Au-Al compound Au₂Al (Fm3̄m, #225), (110) facet, 4.2 Å film
functional: HSE03
density of states within about 0.2 eV of the Fermi level: 0.286 states/eV per atom

Pu-Pd-In compound Pu₂Pd₂In (P4/mbm, #127), (101) facet, 3.5 Å film
functional: GGA-PBEsol
remark: not the ground state
density of states within about 0.2 eV of the Fermi level: 4.415 states/eV per atom
spin polarisation near the Fermi level: 89.75 %
largest spin moment on one atom: 5.393 μB

Pt-Ni-Zn compound PtNiZn₃ (C2/c, #15)
functional: vdW-DF-cx
density of states within about 0.2 eV of the Fermi level: 0.296 states/eV per atom

AlSnS2 (R-3m), (11-20) surface, 3.5 Å film
functional: r2SCAN meta-GGA
density of states within about 0.2 eV of the Fermi level: 0.168 states/eV per atom

MoCrC (P3m1), (11-20) surface, 5.9 Å film
functional: r2SCAN meta-GGA
remark: doubtful
density of states within about 0.2 eV of the Fermi level: 0.746 states/eV per atom
spin polarisation near the Fermi level: 4.78 %
largest spin moment on one atom: 2.872 μB

SnCoGe (tin cobalt germanide) (F4̄3m, #216), (110) facet, 6.2 Å film
functional: HSEsol
density of states within about 0.2 eV of the Fermi level: 0.416 states/eV per atom

La-Y compound La₃Y₂ (R3̄m, #166), (0001) facet, 14.6 Å film
functional: r2SCAN meta-GGA
density of states within about 0.2 eV of the Fermi level: 1.229 states/eV per atom

β-ThSi₂
functional: GAM
density of states within about 0.2 eV of the Fermi level: 0.491 states/eV per atom
mean Fermi velocity: 6.373 10⁵ m/s

Co-Pd-Ni compound Co₂PdNi₂ (I4/mmm, #139), (101) facet, 10.0 Å film
functional: r2SCAN meta-GGA
density of states within about 0.2 eV of the Fermi level: 0.879 states/eV per atom
spin polarisation near the Fermi level: -66.97 %
largest spin moment on one atom: 2.142 μB

(100) La₂SbTe₃ surface (P4/nmm, #129), 4.4 Å film
functional: r2SCAN meta-GGA
density of states within about 0.2 eV of the Fermi level: 0.533 states/eV per atom

Ta-Co compound TaCo₃ (P6₃/mmc, #194), (0001) facet, 8.2 Å film
functional: HSE06 hybrid DFT
density of states within about 0.2 eV of the Fermi level: 0.163 states/eV per atom
spin polarisation near the Fermi level: -33.87 %
largest spin moment on one atom: 1.595 μB

La-Ag-Al compound LaAg₂Al₂ (P4/nmm, #129), (100) facet, 6.6 Å film
functional: HSE06 hybrid DFT
density of states within about 0.2 eV of the Fermi level: 0.608 states/eV per atom

Ta-Nb-Mo-Mn compound TaNbMoMn (P4mm, #99)
functional: r2SCAN meta-GGA
density of states within about 0.2 eV of the Fermi level: 0.690 states/eV per atom
mean Fermi velocity: 4.625 10⁵ m/s

Ru-Pt-Ag compound Ru₂PtAg (R3m, #160), (112̄0) facet, 5.4 Å film
functional: r2SCAN meta-GGA
density of states within about 0.2 eV of the Fermi level: 1.125 states/eV per atom

Pd2Au2Cu (C2/m), (110) surface, 7.1 Å film
functional: r2SCAN meta-GGA
density of states within about 0.2 eV of the Fermi level: 0.478 states/eV per atom

Zr-W-Zn compound Zr₄WZn₃ (P4/mmm, #123), (110) facet, 11.8 Å film
functional: HSE06 hybrid DFT
density of states within about 0.2 eV of the Fermi level: 0.613 states/eV per atom

V-Ir compound V₃Ir (Fm3̄m, #225)
functional: vdW-DF-cx
density of states within about 0.2 eV of the Fermi level: 0.743 states/eV per atom
mean Fermi velocity: 2.565 10⁵ m/s

V3Ga2, (100) film, about 10 Å thick, with Zn for the outermost Ga
functional: GGA-PBEsol
density of states within about 0.2 eV of the Fermi level: 0.989 states/eV per atom
spin polarisation near the Fermi level: -8.22 %
largest spin moment on one atom: 0.315 μB

Ta-Au-Ag compound TaAuAg (P4/nmm, #129), (110) facet, 8.1 Å film
functional: GGA-PBEsol
density of states within about 0.2 eV of the Fermi level: 0.661 states/eV per atom

Pt₃TeSe₅ (R3, #146)
functional: DFT-LDA
density of states within about 0.2 eV of the Fermi level: 0.275 states/eV per atom

La-Y-Pd-Cu compound LaYPdCu (F4̄3m, #216), (110) facet, 7.5 Å film
functional: GGA-PBEsol
remark: doubtful
density of states within about 0.2 eV of the Fermi level: 0.832 states/eV per atom

BaZn2Al5 (Immm)
functional: r2SCAN meta-GGA
density of states within about 0.2 eV of the Fermi level: 0.251 states/eV per atom

TaRu₅Si₄ (tantalum ruthenium silicide) (P4/mmm, #123)
functional: SG4
remark: doubtful
density of states within about 0.2 eV of the Fermi level: 0.335 states/eV per atom

Mg-Sc-Pt compound Mg₈ScPt₆ (R3̄, #148), (112̄0) facet, 7.7 Å film
functional: optB88-vdW
density of states within about 0.2 eV of the Fermi level: 0.420 states/eV per atom